Simulation summary

When the reaction Mo((CH3)3CN)2(N(CH3)2)2* → Mo((CH3)3CN)(N(CH3)2)2* + (CH3)3CN* on Si-terminated tetragonal MoSi2(112) precovered with 4.8 H per nm² (1.65 nm² cell) is calculated with RPBE//rev-vdW-DF2, the apparent activation energy relative to the gas-phase reactant is 2.35 eV. When a Cl dopant on an O site (ClO) in Cu<sub>2</sub>O (dicopper oxide) [Pn-3m, #224] (net spin 1 μB at charge 0 and 0 μB at charge -1, in a metastable form at charge 0) is calculated with HISS (remark: it has rearranged away from the named sites; one charge is never the lowest (negative U); one vibration describes it poorly; other motions may carry the capture; such barriers missed their lab check, and real ones can be far lower), the Marcus barrier for conduction-band electron capture by the 0 charge state is 1.65 eV. We ran r2SCAN+rVV10 on the reaction F* + H* → HF(g) (recombinative desorption) at facing atoms of two dimer rows (Si-F and Ge-H) on otherwise clean Si(001)-2×1 (2.36 nm² cell) (remark: a bare dimer is flat rather than buckled in some state) and found that its zero-point energy correction to the activation energy is -0.09 eV. We ran HSE06 on r2SCAN geometries on an O atom (bonded to 1 In and 3 Zn; 2.76 Å from the defect) at an O vacancy (charge 0; the missing O was bonded to 3 In and 2 Zn; nearest metals In at 1.5 Å, In at 2.3 Å, In at 2.4 Å, Zn at 2.4 Å and Zn at 2.5 Å) in amorphous indium gallium zinc oxide with an atomic ratio of In:Ga:Zn = 4:1:1 (remark: such values missed their lab check; a learned potential made the glass) and found that its ¹⁷O quadrupole coupling constant (C_Q) is 2.54 MHz. When a free-standing (0001) film of 7 cation layers cut from wurtzite (P63mc) AlN (2×2 cell, with 3 × (OH⁻ added on the positive face and H⁺ added on the negative face), doped with 1 Y for Al per 33 Å² cell, dopants in the outermost cation layer at the polarization's negative face) is calculated with one-shot HSE06 on r2SCAN+rVV10 orbitals and geometries (remark: the same calculation in r2SCAN+rVV10 missed its lab check; includes a lasting rearrangement of the host), the yttrium segregation energy with respect to the slab center (negative values favor segregation) is -0.042 eV per Y. We ran r2SCAN on interstitial Mg in amorphous SrTiO<sub>3</sub> (charge +2, mean over cells) (remark: a learned potential made the glass) and found that its atoms-in-molecules charge of Mg at the migration TS is 1.74 e, its total magnetization at the diffusion saddle point is 0.0 μB, its d<sub>NN</sub>(Mg) at the migration transition state is 1.90 Å and its strain energy of the glass at the transition state of migration is 3.83 eV. We ran rev-vdW-DF2 on Al-terminated NiAl(100) with one Al atom in the surface plane replaced by Ta (remark: this method missed its lab check on pure metals; the clean slab may be magnetic) and found that its E<sub>f</sub>(Ta_Al) with respect to solid Ta and Al is 1.65 eV. We ran LDA on 1L AgLaP2S6 (CuInP2S6 prototype) (relaxed from a polar start, dipole pointing down) (remark: not checked against measurements) and found that its vacuum-aligned VBM (upper-side vacuum) is -6.502 eV and its conduction band edge E<sub>c</sub> relative to the vacuum level on the upper side is -4.196 eV. When polar orthorhombic (Pca21) HfO<sub>2</sub> with Ba on 3.12% of the cation sites and Mo on 3.12% of the cation sites (stress-free, one quasi-random Hf30BaMoO64 cell) is calculated with r2SCAN (remark: not checked against measurements), the mean optical dielectric constant is 4.83. We ran HSE06 on Nb on Si's site in beta-Si3N4 [P63/m] (with the pure elements as reservoirs) (remark: a hybrid suits this metal reservoir poorly; not checked against measurements) and found that its formation energy in the -3 charge state with the Fermi level at the valence band maximum is 16.93 eV and its formation energy in the -4 charge state with the Fermi level at the valence band maximum is 22.31 eV. When a Cl atom (bonded to 2 Hf of the surface; Cl-surface Hf 2.51 to 2.79 Å) of reacted Si2Cl6 (split into Cl4Si2 (on O) and 2 × Cl (on Hf)) on bare monoclinic HfO2(001) (coverage 0.95 per nm²) is calculated with r2SCAN on r2SCAN+rVV10 geometries (remark: the surface is metastable, as it has a lower form; other products may be lower), the net Bader charge of the chlorine atom in the ground state is -0.70 e, the atoms-in-molecules (AIM) charge on Cl with the core vacancy present and its charge counted is 0.02 e and the number of electrons gained by the adsorbate on core-hole formation from Bader analysis, which overestimates the charge transfer is 0.19. When the SiH<sub>4</sub>* → SiH<sub>3</sub>* + H* step on CoSi<sub>2</sub>(111) with Si termination and 2.7 Cp per nm² preadsorbed (1.49 nm² cell) is calculated with rev-vdW-DF2 (remark: the barrier may be too high, as the path starts above the reactants' lowest state; the layer rearranges into a higher form than its reference, and a lower one may exist; the search may have missed a lower arrangement of the layer; the saddle is mainly another motion than the bond's breaking), the d<sub>TS</sub>(Si-H), breaking bond is 1.57 Å, the imaginary frequency of the transition state (magnitude, rigid slab) is 47 cm-1, the transition-state net Bader charge of the adsorbate is 0.01 e and the ZPE(TS) − ZPE(reactant state) is -0.03 eV. We ran HSE06 on O on N's site next to Si on B's site in h-BN [P63/mmc] (at the measured lattice, charge -1, spin 1/2, about C1 symmetry, nucleus: Si with 2 N at 1.76 to 1.78 Å, part of the defect and with the most spin) (remark: this charge is never the stable one; the isotropic part lacks core polarization) and found that its ²⁹Si principal hyperfine coupling constant (smallest in magnitude) is -143 MHz, its ²⁹Si hyperfine parameter A<sub>2</sub> (principal values ordered by magnitude) is -152 MHz and its largest-magnitude principal value of the ²⁹Si hyperfine tensor is -352 MHz. When a shorted capacitor of polar (Pca21) ZrO2 (001) between W(110) electrodes (8 cation planes thick, bcc W strained to fit the film, abrupt single-domain model, polarization counted from cubic fluorite, with 1/2 O added and 1/2 H added for each outermost cation at its top interface, polarized away from the top interface) is calculated with TASK on r2SCAN+rVV10 geometries (remark: not checked against measurements), the top-interface n-type SBH change from its stoichiometric value is -0.11 eV. We ran PBEsol on HSE06 geometries on Al on Y's site next to Zr on Y's site in cubic Y2O3 [Ia-3] (charge 0, spin 1/2, on the Y site with 6 O at a mean 2.28 Å and the Y site with 6 O at a mean 2.28 Å, about C1 symmetry, nucleus: Y with 6 O at 2.26 to 2.34 Å, 3.85 Å from the atom with the most spin) (remark: hardly checked against measurements for such a metal; the orbital term is left out, and may be large; the isotropic part lacks core polarization) and found that its ⁸⁹Y isotropic hyperfine coupling constant is -26.5 MHz and its Y-89 axial HFCC b (A∥ = a<sub>iso</sub> + 2b) is -0.90 MHz. We ran rev-vdW-DF2 on the surface reaction cyclo[CCH<sub>2</sub>CH<sub>2</sub>CHCHCHCH<sub>2</sub>CH](ads) → cyclo[CCH<sub>2</sub>CH<sub>2</sub>CCHCH<sub>2</sub>CHCH](ads) + H(ads) on Ir(100) and found that its d<sub>TS</sub>(C-H), breaking bond is 1.53 Å, its imaginary frequency of the transition state (magnitude, rigid slab) is 726 cm-1, its transition-state net Bader charge of the adsorbate is -0.43 e and its ZPE(TS) − ZPE(reactant state) is -0.19 eV. When gaseous WHEt5 (name: pentaethylhydridotungsten) is calculated with ωB97M-V//ωB97X-D3(BJ), the C 2p character of the orbital vacated on vertical ionization is 57 %, the H 1s character of the orbital vacated on vertical ionization is 19 %, the W 5d character of the orbital vacated on vertical ionization is 16 % and the RMS radius of the orbital vacated by vertical ionization is 2.2 Å. We ran HSE06 on r2SCAN+rVV10 geometries on zinc blende AlN with Mg on 25% of the cation sites and Hf on 25% of the cation sites (stress-free, one quasi-random Al24Mg12Hf12N48 cell) (remark: not checked against measurements) and found that its valence band edge relative to the wurtzite VBM, with levels aligned at the anions is 0.35 eV and its E<sub>CBM</sub> − E<sub>CBM</sub>(wurtzite), aligned at the anions is -1.08 eV. When interstitial H near the interface of GeO2 on Ge(111) (1.5 Å into the amorphous GeO2 from interface 1, bonded to 1 O at charge +1, bonded to 1 O at charge -1) is calculated with HSE06 (remark: one site in one model; the H stays a proton, with its electrons on the stack's own atoms), the net spin polarization N↑ − N↓ in charge state 0 is 1 μB, the d<sub>min</sub> of the H atom (bond to O, q = 0) is 0.979 Å, the IAO atomic charge of H for the defect in charge state 0 is 0.38 e and the maximum Hirshfeld spin moment on a single atom (Ge), charge state 0 is 0.45 μB. When the reaction Ge-O-H* + SiH3(NiPr2) → Ge-O-SiH3* + HNiPr2 (next cycle's ligand exchange; following O-H* + GeCl4 → O-GeCl3* + HCl and then O-GeCl3* + H2O → O-GeCl2(OH)* + HCl and then O-GeCl2(OH)* + H2O → O-GeCl(OH)2* + HCl and then O-GeCl(OH)2* + H2O → O-Ge(OH)3* + HCl; the grafted Ge is bonded to one O of the surface) on α-cristobalite SiO<sub>2</sub>(101) with a single-silanol density of 4.9 nm⁻² (1.63 nm² cell) is calculated with rev-vdW-DF2//r2SCAN+rVV10 (remark: r2SCAN+rVV10 missed its lab check on barriers; a higher saddle may lie on the way; the saddle covers only a later part of the step), the ΔE‡ from the start of the reaction path is 0.26 eV, the energy of the transition state with respect to the infinitely separated reactants is -0.66 eV and the maximum rise in energy from any state to a later one on the full reaction and desorption profile is 0.62 eV. We ran HSE06 on the In-Fe pair (InGa–FeGa) in GaN (gallium mononitride) (charge 0, spin 5/2, about Cs symmetry, nucleus: Ga with 4 N at 1.94 to 1.95 Å, 3.17 Å from the atom with the most spin, mean of 2 alike) (remark: the isotropic part lacks core polarization) and found that its Fermi contact term for ⁶⁹Ga is 6.07 MHz and its b(⁶⁹Ga) (axial hf term, A∥ = a + 2b) is 0.92 MHz. When W on one Mo site paired with F displaced from the center of a second, vacant Mo site in Mo (molybdenum) [Im-3m, #229] (108-site supercell, 4.58 Å apart, on lattice sites 4.46 Å apart, sharing 1 host neighbour, F beside 5 Mo) is calculated with r2SCAN (remark: this method missed its lab check on indium's pairs in Cu and Ag; may include binding to the vacancy beside F), the binding energy E<sub>b</sub> (positive values indicate an attractive interaction) is 0.007 eV. When Cu thermal ALD on the Cu(111) surface with Cu(acac)2 as the precursor and O<sub>3</sub> as the co-reactant (doses: 10 Pa for 2 s then 100 Pa for 10 s, with 5 s purges, acac: acetylacetonate) is calculated with a mean-field microkinetic model on RPBE//rev-vdW-DF2 (worse than guessing on published processes) (remark: this model missed its lab check; the growth of metal is probably false, as such processes give oxides; the precursor already loosens a ligand as it lands; the model has no sink for the precursor's carbon, so any that stays limits growth; saturation is unsure, as dense layers rebuild the surface; no growth of Cu, with solid CuO favoured; that may be false, as this functional puts deposition too far uphill), the net Cu growth per cycle at 100 °C is 0.00 atoms/nm² and the net Cu growth per cycle at 200 °C is 0.00 atoms/nm². When the Sb-In pair (SbSn–InSn) in rutile tin(IV) oxide [P4<sub>2</sub>/mnm, #136] (charge +1, spin 1/2, about Cs symmetry, nucleus: Sn with 6 O at 2.04 to 2.12 Å, 4.88 Å from the atom with the most spin, mean of 2 alike) is calculated with HSE06, the N↑ − N↓ in the atom's Voronoi cell is 0.000 electrons. When a free-standing α-PbO<sub>2</sub>-type (Pbcn) GeO<sub>2</sub>(100) slab with 2 cation layers (indexed on a 4.3 × 5.3 × 4.8 Å cell, bare) is calculated with r2SCAN+rVV10 (remark: not checked against measurements; the film left that phase as it relaxed, and what it became depends on the search), the average bond length d<sub>avg</sub> in cation layer 1 from the surface (mean of both sides of the slab) is 1.801 Å. We ran DD-PBE0 on HSE06 geometries on the P-P pair (PSi–PSi) in zircon (ZrSiO<sub>4</sub>) (charge +1, spin 1/2, about Cs symmetry, nucleus: O with 1 P at 1.55 Å and 2 Zr at 2.24 to 2.33 Å, 4.37 Å from the atom with the most spin, mean of 2 alike) (remark: this charge is never the stable one) and found that its ¹⁷O A<sub>iso</sub> is -2.45 MHz, its ¹⁷O anisotropic HFCC A<sub>aniso</sub> (A∥ = A<sub>iso</sub> + 2A_aniso) is -0.20 MHz, its nuclear quadrupole coupling constant of ¹⁷O is -5.49 MHz and its N↑ − N↓ in the atom's Voronoi cell is 0.001 electrons. When a single Ca atom on free-standing 1H-MoS<sub>2</sub> monolayer with a double O_S substitution at one S column (at the transition state for passing through) is calculated with r2SCAN+rVV10, the nearest-neighbour Ca–S distance is 2.95 Å and the distortion energy of the sheet is 7.08 eV. When the Si-F pair (SiC–FC) in 4H-carborundum (4H polytype, charge 0, spin 1/2, on the quasi-cubic site of C and the quasi-cubic site of C, about C1 symmetry) is calculated with DD-PBE0 on HSE06 geometries, the total spin population on the C atoms is 0.26 electrons, the total spin population on the F atoms is 0.06 electrons and the total spin population on the Si atoms is 0.68 electrons. We ran HSE06 on H interstitial in amorphous Sn-Zn-O (Sn:Zn = 1:2) (mean over 9 sites with 2 Zn around the site) (remark: a learned potential made the glass; not checked against measurements; in r2SCAN it would probably ionise first at some sites) and found that its lowest barrier for a single H hop between metal atoms, charge state -1 is 0.93 eV. We ran LAK ΔSCF on r2SCAN geometries on a Ga atom (neighbours O at 1.80, 1.87 and 1.88 Å; H at 1.61 Å; nearest metal Zn at 2.88 Å; 1.61 Å from the defect) at interstitial H (charge -1; as H on metal; nearest metals Ga at 1.6 Å, In at 2.1 Å, In at 2.9 Å, Zn at 3.4 Å and Ga at 3.7 Å) in amorphous In-Ga-Zn oxide (In:Ga:Zn = 2:1:3) (remark: not checked against measurements; a learned potential made the glass; usually not the lowest form at this charge; includes a lasting rearrangement of the glass; without the cell's charged background, about 0.2 eV higher per unit of positive charge) and found that its XPS chemical shift ΔE<sub>b</sub> of the Ga 2p level relative to its mean in the defect-free film is 0.25 eV. We ran LDA on r2SCAN+rVV10 geometries on a shorted capacitor of tetragonal (P4mm) PbTiO3 (001) between Pt(001) electrodes (17 cation planes thick, ending in TiO2, fcc Pt strained to fit the film, abrupt single-domain model, with Al in place of all the outermost cations at its top interface, polarized toward the top interface, reached by spontaneous reversal from the opposite polarity) (remark: the same calculation in HSE06 missed its lab check; carriers spilled into the film in r2SCAN+rVV10, so barriers and fields reflect a pinned band edge, not the interface) and found that its electron barrier height for polarization directed away from the interface is 0.48 eV, its n-type SBH (polarization into the interface) is -0.14 eV, its p-type SBH (polarization away from the interface) is 1.11 eV and its Φ<sub>p</sub> (P pointing toward the interface) is 1.73 eV. When SiH<sub>3</sub>N(CH<sub>3</sub>)<sub>2</sub>* dissociation to SiH<sub>2</sub>N(CH<sub>3</sub>)<sub>2</sub>* + H* on the Ru/Si termination of CsCl-type RuSi(110), Si-precovered at 14.4 nm⁻² (0.97 nm² cell) is calculated with RPBE//rev-vdW-DF2 (remark: the surface itself rearranges; the reactant is unbound in this method, so this means little), the activation energy from the adsorbed reactant is 0.73 eV.